- Nb12InGa3 [Pmmm]: r2SCAN Nb 4d contribution to N(EF) in states per eV per Nb atom 1.53, In 5s contribution to N(EF) in states per eV per In atom 0.032, In 5p contribution to N(EF) in states per eV per In atom 0.48, Ga 4s contribution to N(EF) in states per eV per Ga atom 0.048, Ga 4p contribution to N(EF) in states per eV per Ga atom 0.42
- Pt2La3B2N3 [I4/mmm]: r2SCAN La 5d contribution to N(EF) in states per eV per La atom 0.33, La 4f contribution to N(EF) in states per eV per La atom 0.051, Pt 5d contribution to N(EF) in states per eV per Pt atom 0.15, B 2p contribution to N(EF) in states per eV per B atom 0.16, N 2p contribution to N(EF) in states per eV per N atom 0.069